DFT results

## rhombohedral ErCsS2 (space group R-3m)
DFT-PBEsol results
magnetic moment: 0.7 μB per atom

## CrFeIr6 (space group P4/mmm), 1 + 1 superlattice
DFT-HSE06 results
magnetic moment: 0.6 μB per atom